Computed values

| Compound | Space group | Case | Method | Remark | Result |
|---|---|---|---|---|---|
| NiSi (nickel monosilicide) | Pnma, No. 62 | V_Ni–I complex, 5 Ni and 4 Si neighbouring I, after migration of one Si from its own sublattice to that of Ni | DFT-r2SCAN | not checked against measurements; the lowest interstitial has a host atom off its site, which may take a high barrier to reach; the small cell strains the interstitial, raising its energy | binding energy of interstitial iodine to the vacancy excluding ZPE (positive for attraction) 2.21 eV; E$_{bind}$(I_i–vacancy) incl. ZPE (attraction positive) 2.21 eV |
| Ni$_{3}$Al (trinickel aluminide) | Pm$\bar{3}$m, No. 221 | V_Al–I complex, I at a site neighboring 12 Ni | PBEsol on rescaled r2SCAN geometries | not checked against measurements; run without spin, though r2SCAN would give the crystal moments; the lowest interstitial has a host atom off its site, which may take a high barrier to reach; in the undisturbed crystal it would dissolve less, bind to vacancies much more strongly and perhaps move faster; the small cell strains the interstitial, raising its energy | binding energy of interstitial iodine to the vacancy excluding ZPE (positive for attraction) 6.71 eV; I–vacancy binding energy (relative to interstitial I, positive for attraction, with r2SCAN ZPE correction) 6.71 eV |